Compound & Symmetry & Case & Functional & Mean Fermi velocity [×10⁵ m/s] \\
\hline
AgSiY & P$\bar{6}$2m & r2SCAN structure & DFT (PBEsol) & 3.49 \\